Calculated properties

β-Si3N4(0001) with 6.0 OH and 6.0 NH per nm², after adsorbing 4.0 HCl per nm², 1.50 nm² cell; r²SCAN+rVV10 (remark: a rebuilt layer, which a real surface needn't reach; the starting surface has a lower form); valence-band maximum (VBM) of the upper half-slab on the absolute vacuum scale -6.75 eV; LUMO energy of the top half of the slab with respect to the vacuum level -1.46 eV
Ti2CN (space group I41/amd), Cl trapped at a vacancy of N, Cl next to 6 Ti and 8 C and 4 N; DFT-r2SCAN (remark: not checked against measurements; the lowest interstitial has a host atom off its site, which may take a high barrier to reach; in the undisturbed crystal it would dissolve less, bind to vacancies much more strongly and perhaps move faster; the small cell strains the interstitial, raising its energy); interstitial Cl–vacancy binding energy without zero-point correction (positive = attractive) 6.18 eV; vacancy trapping energy of interstitial chlorine with zero-point correction (positive when trapping is favorable) 6.18 eV
MgZnO2 (Pmc21) with In on 12.5% of the Zn sites (2.6×10²¹ cm⁻³), ordered alloy, periodic array of neutral dopants, at the undoped r2SCAN lattice, no spin-orbit coupling; TASK on r²SCAN geometries (remark: the same calculation in HSE06 missed its lab check; the mass is rough, as the band is strongly mixed); electron Drude effective mass 0.629 m0; unscreened free-carrier plasma energy 2.41 eV
gaseous Ta(NEt2)3, name: tris(diethylamido)tantalum; binary-encounter-Bethe (BEB) theory on G0W0 levels//ωB97X-D3(BJ) (remark: not checked against measurements); electron-impact ionization rate constant (Maxwellian EEDF, T$_e$ = 2 eV) 6.9e-15 m³/s; electron-impact ionization rate constant (Maxwellian EEDF, T$_e$ = 3 eV) 2.6e-14 m³/s; electron-impact ionization rate constant (Maxwellian EEDF, T$_e$ = 5 eV) 1.1e-13 m³/s; electron-impact ionization rate constant (Maxwellian EEDF, T$_e$ = 10 eV) 4.2e-13 m³/s
a-Al$_2$O$_3$ on a-InGaZnO$_4$, O atom (bonded to 2 Al at 1.70 to 1.77 Å with an angle of 133°; 2.2 Å from the defect's centre; 2.2 Å into the amorphous Al2O3 from the interface) at an O vacancy (charge 0; 0.4 Å into the amorphous Al2O3 from the interface) in a stack; HSE06 ΔSCF (remark: atoms' shifts narrowly missed their lab check; one small model of the interface; includes a wider rearrangement of the stack; not converged with the cell's size); O 1s binding energy shift relative to the average inside the defect-free amorphous Al$_2$O$_3$ -1.02 eV
initially clean InP(110) after adsorption of 16.3 Br atoms per nm², removal of one surface atom as InBr2(g), 1.47 nm^2 surface supercell; r²SCAN+rVV10 (remark: not checked against measurements; a lower structure may exist; a rebuilt layer, which a real surface needn't reach; an upper bound); energy required for removal at the least strongly held site found, any ligands being taken from the surface 3.09 eV
amorphous Ga-Zn oxide (Ga:Zn = 1:1), O atom (neighbours Ga at 1.88 Å (which has 4 O), Ga at 1.88 Å (4 O), Ga at 1.89 Å (4 O); 2.84 Å from the defect) at an O vacancy holding one H (charge +1; as H on metal; the missing O was bonded to 1 Ga and 3 Zn; nearest metals Zn at 2.0 Å, Zn at 2.0 Å, Ga at 2.1 Å, Zn at 2.1 Å and Ga at 3.2 Å); DFT-r2SCAN (remark: not checked against measurements; a learned potential made the glass; without the cell's charged background, about 0.2 eV higher per unit of positive charge; with the core hole its sign may differ); initial-state contribution to the O 1s binding energy shift from the average over O atoms in the defect-free film 0.48 eV; initial-state oxygen 1s core-electron binding energy minus that of the same atom without the defect 0.63 eV
an adlayer of atomic O on Al/Cu-terminated θ-CuAl2(101), 1.41 nm² cell; rev-vdW-DF2 (remark: not checked against measurements; the surface itself rearranges; lies above a mixture of thinner and denser layers in rev-vdW-DF2); integral formation energy per adsorbate at 6.4 nm⁻², referred to gaseous O$_2$ -4.07 eV; integral formation energy per adsorbate at 8.5 nm⁻², referred to gaseous O$_2$ -4.23 eV; integral formation energy per adsorbate at 10.7 nm⁻², referred to gaseous O$_2$ -4.25 eV
amorphous In-Zn oxide (In:Zn = 1:5), O atom (bonded to 2 In and 2 Zn; 3.66 Å from the defect) at interstitial H (charge -1; as a hydroxyl; nearest metals Zn at 2.5 Å, Zn at 2.5 Å, Zn at 2.5 Å, Zn at 2.6 Å and Zn at 3.1 Å); DFT-r2SCAN (remark: not checked against measurements; a learned potential made the glass; it may ionize in a larger cell; metals trap two of the electrons, and in HSE06 such forms are almost never as stable as charge +1; without the cell's charged background, about 0.2 eV higher per unit of positive charge; with the core hole its sign may differ); initial-state contribution to the O 1s binding energy shift from the average over O atoms in the defect-free film 0.17 eV; initial-state oxygen 1s core-electron binding energy minus that of the same atom without the defect 0.38 eV
cation-codoped polar orthorhombic ZrO$_2$ containing La (6.25% of cation sites) and Nb (6.25% of cation sites), (001) layer under equibiaxial strain of -2%, one Zr$_{28}$La$_2$Nb$_2$O$_{64}$ special quasi-random cell, domain-wall-free switching with interchange of spacer and polar sublayers; r²SCAN+rVV10 (remark: this method missed its lab check; real films switch at far lower fields); intrinsic coercive field for forward switching, from the steepest slope of the energy path 7.7 MV/cm; intrinsic coercive field from max. dE/dP along the path, backward switching 8.9 MV/cm
the reaction Ru(CH2CHCHCH2)(PhEt)* → Ru(CH2CHCHCH)(PhEt)* + H* on Ru(0001) precovered with 7.5 CO per nm², 1.59 nm² cell, PhEt: ethylbenzene; r²SCAN+rVV10//rev-vdW-DF2 (remark: the same calculation in rev-vdW-DF2 missed its lab check on clean surfaces' barriers; the clean surface was searched harder than the layer); ΔE$_{TS}$ relative to the clean surface (gas-phase reference for both) 1.43 eV
GaF$_3$(01$\bar{1}$2) with an extra GaF$_3$ formula unit, reaction Ga* + F* + HCOOH(g) → Ga(HCOO)* + HF(g) at the added Ga atom (originally bonded to 6 F), 2.01 nm^2 surface supercell; ωB97M-V//r²SCAN+rVV10 (remark: not checked against measurements; a state may be metastable); reaction energy ΔE for taking up the ligand -0.68 eV
bare Ir(111), C atom (in C14H17Ru; bonded to H and 2 C, and to Ir of the surface; one of 2 alike) of reacted Ru(EtCp)2 (split into C14H17Ru (on Ir) and H (on Ir)), coverage 0.98 per nm²; r²SCAN ΔSCF on r²SCAN+rVV10 geometries (remark: not checked against measurements; other products may be lower); core-level C 1s binding-energy shift (relative to C bonded to H, 2 C and Ru in gaseous Ru(EtCp)2, a mean over 8 such atoms, after adding the adsorbate-free surface's work function) -0.16 eV; initial-state part of the C 1s shift (relative to C bonded to H, 2 C and Ru in gaseous Ru(EtCp)2, a mean over 8 such atoms, after adding the adsorbate-free surface's work function) 2.21 eV; final-state (screening) part of the C 1s shift (relative to C bonded to H, 2 C and Ru in gaseous Ru(EtCp)2, a mean over 8 such atoms, after adding the adsorbate-free surface's work function) -2.37 eV
Hf monomer on monolayer MoSe$_2$; r²SCAN+rVV10 (remark: the adatom is metastable, as it's lower once it enters or rearranges the surface; functionals disagree on its spin); d$_{min}$(adatom–Se) at the lowest-energy adsorption site 2.54 Å; height h at the preferred adsorption site, above the top atom of the clean surface 1.69 Å; Bader charge at the lowest-energy site 1.06 e; unsigned Hirshfeld spin moment of the adatom in its ground-state adsorption site 1.92 μB
interstitial H in amorphous In-Hf-Zn-O with an In:Hf:Zn atomic ratio of 3:1:2, realization no. 6 of the 145-atom cell; DD-PBE0 + transition-state theory with r²SCAN prefactors (remark: a learned potential made the glass; the activation energy is too high, to judge by measurements on In-Ga-Zn oxides; corrected for the glass's own relaxation); log10 D$_{eff}$ [cm²/s] (T = 100 °C, E$_F$ = CBM, trapping at q = -1) -26.7; log10 D$_{eff}$ [cm²/s] (T = 200 °C, E$_F$ = CBM, trapping at q = -1) -21.2; log10 D$_{eff}$ [cm²/s] (T = 300 °C, E$_F$ = CBM, trapping at q = -1) -17.6; log10 D$_{eff}$ [cm²/s] (T = 400 °C, E$_F$ = CBM, trapping at q = -1) -15.1
otherwise clean Ge(001)-2×1 with an in-plane strain of −3.0%, reaction SiH2Cl* → SiH2* + Cl* (decomposition of an adsorbed fragment; the group's Cl moves to a surface Ge atom that is three or more bonds from its site, and its Si atom bonds to a surface Ge atom that is two bonds from its site) at the two atoms of one dimer (Ge-SiH2Cl and Ge-Cl), periodic surface cell, 2.41 nm²; RPBE//r²SCAN+rVV10 (remark: not checked against measurements; a state with two lone dangling bonds may have a lower, spin-polarized form; other bonds change too; the reference surface relaxed to a lower form); energy of the products relative to the reactants 0.82 eV
RuSi (space group No. 221), Ti$_\text{Ru}$ center; RPBE on r²SCAN geometries; magnetic moment on the Ti atom 0 μB
gas-phase dissociative ionization e⁻ + W(C2Me2)(CO)5 → W(CO)5 + MeC≡CMe⁺ + 2 e⁻, C2Me2: 2-butyne; r²SCAN-D4//ωB97X-D3(BJ) (remark: not checked against measurements); thermochemical onset at 0 K 10.34 eV
amorphous 1:4:1 indium-gallium-zinc oxide, Ga atom (bonded to 5 O; 2.42 Å from the defect) at interstitial H (charge +1; as a hydroxyl; nearest metals Ga at 2.4 Å, Ga at 2.4 Å, Ga at 2.8 Å, Zn at 2.9 Å and Ga at 3.0 Å); DFT-r2SCAN (remark: not checked against measurements; a learned potential made the glass; without the cell's charged background, about 0.2 eV higher per unit of positive charge; with the core hole its sign may differ); initial-state contribution to the Ga 1s binding energy shift from the average over Ga atoms in the defect-free film -0.22 eV; initial-state gallium 1s core-electron binding energy minus that of the same atom without the defect 0.06 eV
interstitial H near the interface of HfO2/SiO2 on Si(001), 4.8 Å into the amorphous HfO2 from interface 2, the first interface of SiO2 with HfO2, bonded to 1 O at charge +1, bonded to 3 Hf at charge -1; HISS (remark: one site in one model; the H stays a proton, with its electrons on the stack's own atoms; the same calculation in HSE06 missed its lab check); effective U for charge state 0 -2.72 eV
amorphous 2:3:1 indium-gallium-zinc oxide, Ga atom (bonded to 4 O; 3.17 Å from the defect) at an O vacancy (charge +2; the missing O was bonded to 1 In and 2 Ga; nearest metals Ga at 2.3 Å, Ga at 2.4 Å, In at 2.6 Å, Zn at 2.8 Å and Ga at 3.1 Å); DFT-r2SCAN (remark: such values missed their lab check; a learned potential made the glass; includes a lasting rearrangement of the glass); gallium-71 quadrupolar coupling C_Q 19.2 MHz; asymmetry η$_Q$ of the quadrupole coupling tensor 0.26
gaseous GeH3(hmds), name: (bis(trimethylsilyl)amino)germane; ωB97M-V//ωB97X-D3(BJ) (remark: not checked against measurements; the ion is at best metastable); EA (adiabatic) -0.49 eV; negative-ion vertical detachment energy 1.70 eV
Ni replacing Si at the Si-terminated 3C-SiC(111)/C54 TiSi$_2$(001) coincidence interface, one solute atom per 0.59 nm², matched at 3:7 surface cells, rotated by 10.7°, SiC strained by 1.6% and 1%, with a the shortest axis and c the longest; DFT-PBEsol (remark: not checked against measurements; an idealized interface, with no sites tried inside the SiC); solute binding energy at the most stable site relative to a substitutional site in bulk TiSi$_2$, negative if bound -2.34 eV
wet-etch step in which H$_3$PO$_4$ in water breaks the Si-O bond of the SiO$_2$ cluster model Si(OH)$_2$F-OSiH$_3$, 1 M etchant, no further explicit water, associative path; B3LYP-D4/C-PCM (remark: this method missed its lab check); G(top) − G(bottom) at 25 °C for the two points that set the ωB97M-V barrier 63.3 kJ/mol